Compound & Space group & System & Functional & Remark & Result \\
\hline
a Si dangling bond (backed by two Si and one Ge) with added OH near the interface of HfO2/SiO2 on Si0.75Ge0.25(001) strained to Si & - & 0.5 Å into the Si0.75Ge0.25 from interface 1, the upper (001) face of Si0.75Ge0.25 against SiO2 & r2SCAN & one site in one model; shallow levels aren't counted; a lower structure may be missing & stable charge state q for E$_F$ anywhere in the Si$_{0.75}$Ge$_{0.25}$ band gap 0.00 e \\
gaseous NbMe & - & name: methylniobium & ωB97M-V//ωB97X-D3(BJ) & a ground state's spin is unsure & niobium 5s content of the orbital containing the added electron in the relaxed negative ion 83 %; niobium 4d content of the orbital containing the added electron in the relaxed negative ion 6 %; proportion of the added electron's orbital lying outside the occupied shells of the free atoms at the optimized anion geometry 9 %; √⟨r²⟩ of the excess-electron orbital at the anion's equilibrium structure 2.9 Å \\
gaseous MoOF & - & - & r²SCAN-D4//PBE0-D3(BJ) & - & energy of the broken-symmetry doublet relative to the quartet 46.4 kJ/mol \\
oxygen–chlorine neutral-atom pair in isolation & - & ΔE = E$_{pair}$ − ΣE_atom, lowest electronic state identified & scalar-relativistic r²SCAN & not checked against measurements & potential energy of interaction with the atoms 1.4 Å apart -2.437 eV \\
[Pb(C$_6$H$_5$N$_3$)(H$_2$O)$_4$]²⁺(aq) & - & roughly square pyramidal, singlet, ligand bound by 1 ring N, protonated at ring N; ligand, in any protonation state: benzotriazole & B3LYP-D4/C-PCM with no outer waters & - & highest harmonic frequency 3834 cm^-1 \\
hydrogen adatom layer on the silicon-terminated (112) surface of the tetragonal polymorph of MoSi$_2$ & - & 1.24 nm² surface supercell & rev-vdW-DF2 & not checked against measurements; the surface itself rearranges; at best metastable in rev-vdW-DF2; may be far too high, as forms that rebuild the surface were set aside & E$_{form}$ per adsorbate (mean, 23.4 nm⁻², H$_2$(g) reference) 0.01 eV \\
the gas-phase dissociation SiCl(OSiH3)⁻ → SiCl + SiH3O⁻ & - & - & ωB97M-V//ωB97X-D3(BJ) & not checked against measurements & dissociation energy at 0 K 2.94 eV \\
bare Cu(111) & - & reaction Si(nBu)(OH)3 → C4H11O3Si* + H* (by C-H scission; Si(nBu)(OH)3 = butyltrihydroxysilane), 0.88 nm² cell & r²SCAN+rVV10 & not checked against measurements & ΔE, separated reactants → adsorbed products, annealed surface -0.45 eV \\
the intermediate in the aqueous cleavage of the Ga-As bond of Ga(OH)2(H2O)-AsH2 (a cluster model of GaAs) by OH⁻ & - & 2 further explicit waters, etchant at 1 mol/L, hydrolysis; at this point: with the bond broken and no new group other than water on the metal & ωB97M-V/SMD//B3LYP-D4 & - & Wiberg bond order (WBO) of the gallium–arsenic bond to the leaving group 0.05; intrinsic atomic orbital partial charge on the central gallium atom 1.35 e; charge of the departing As atom in the intrinsic atomic orbital basis -0.65 e \\
bare TiN(100) & - & reaction [C2H3O2]* + Mo(NtBu)2(NMe2)2 → NMe2* + [C2H3O2]Mo(NtBu)2(NMe2)* (Mo(NtBu)2(NMe2)2 = bis(tert-butylimido)bis(dimethylamido)molybdenum) at a full inhibitor layer of acetic acid (bound by AcOH → C2H3O2* + ½ H2; 5.6 per nm²), 1.78 nm² cell & rev-vdW-DF2//r²SCAN+rVV10 & not checked against measurements; from a constrained structure, not a true saddle & ΔE‡ relative to the separated reactants 3.74 eV \\
a-HfSiO$_4$ & - & reaction Si-O + H2O → Si-OH + H-O of one molecule with one Si-O bond, at one 1.65 Å bond chosen for a low-energy saddle point, where the Si under attack has 4 O neighbours and the leaving O has 1 Si and 2 Hf, its other bonds lying at 102° and 127° to this one & transition-state theory on r²SCAN+rVV10 & not checked against measurements; a learned potential made the glass; other bonds change too; the search is unsure in glasses with a metal; the highest of 2 saddles; rough, as the saddle's unstable mode wasn't resolved; the attacked bond doesn't fully break; a higher saddle may lie on the way; no tunnelling or back reaction & base-10 logarithm of the per-bond reaction rate in s⁻¹ under equilibrium with the gas phase (p = 1 bar, T = 400 °C) 6.5; base-10 logarithm of the per-bond reaction rate in s⁻¹ under equilibrium with the gas phase (p = 1 bar, T = 900 °C) 5.7 \\
the reaction CCCC* → 2 C2* on Rh(211) & - & - & optB88-vdW//rev-vdW-DF2 & not checked against measurements & ΔE of reaction with adsorbates at infinite separation -0.75 eV \\
pristine Ru(0001) & - & bis(ethylcyclopentadienyl)ruthenium adsorbed on a full inhibitor layer of hexanethiol (bound by HexSH → C6H13S* + ½ H2; 5.7 per nm²), less one molecule per cell,, 1.57 nm² surface unit cell & r²SCAN+rVV10 & not checked against measurements & energy change on adsorption of the intact molecule (negative if bound) -0.56 eV \\
surface reaction Mo(C$_2$H$_5$)I$_3$* + H* ⟶ MoI$_3$* + C$_2$H$_6$* on the Mo(110) slab & - & - & rev-vdW-DF2 & this method puts whole depositions too far uphill; a bond is so stretched that an adsorbate may be little more than its pieces & ΔE of reaction with adsorbates at infinite separation 0.30 eV \\
asymmetric 21.8° grain boundary (1 -5 3)/(1 -17 5) (Σ21) in CsCl-type RhAl & - & - & r²SCAN + Landauer transport & this method missed its lab check on pure metals' clean boundaries & specific resistance 3.12 fΩ m²; electron reflection coefficient R (mean), (1 -5 3) side incidence 56.6 %; electron reflection coefficient R (mean), (1 -17 5) side incidence 59.1 %; G/A (Landauer) 0.1853 ×10¹⁵ S/m² \\
AlRu & #221 & tensile loading in the [100] direction, uniaxial stress state & r2SCAN & - & transverse strain ε$_⊥$ orthogonal to [010] and the load under an applied tensile strain of 15% -4.0 %; transverse strain ε$_⊥$ orthogonal to [010] and the load under an applied tensile strain of 16.4% -4.4 %; transverse strain ε$_⊥$ orthogonal to [010] and the load under an applied tensile strain of 17.5% -4.7 %; transverse strain ε$_⊥$ orthogonal to [010] and the load under an applied tensile strain of 18.1% -5.0 %; transverse strain ε$_⊥$ orthogonal to [010] and the load under an applied tensile strain of 18.8% -5.2 %; transverse strain ε$_⊥$ orthogonal to [010] and the load under an applied tensile strain of 20% -5.8 % \\